clean Ru(0001), Zn atom (in CH3Zn; bonded to C, and to 3 Ru of the surface) of reacted ZnMe2 (split into CH3Zn (on Ru) and CH3 (on Ru)), surface coverage 0.99 nm⁻² by r2SCAN+rVV10 (remark: other products may be lower) → r(Zn-C) 1.94 Å, shortest Zn(adsorbate)–Ru(surface) bond length 2.64 Å, longest Zn–Ru(surf) bond length 2.69 Å, height relative to the topmost heavy atom of the surface before adsorption 2.2 Å
gaseous diethylzinc (ZnEt2), Zn atom (bonded to 2 C), isolated molecule by r2SCAN+rVV10 → r(Zn-C) 1.93 Å